[GGA-PBE] tetragonal intermetallic WNi2Ir in I-4m2, #119: shear modulus μ = 115 GPa, modulus of elasticity = 304 GPa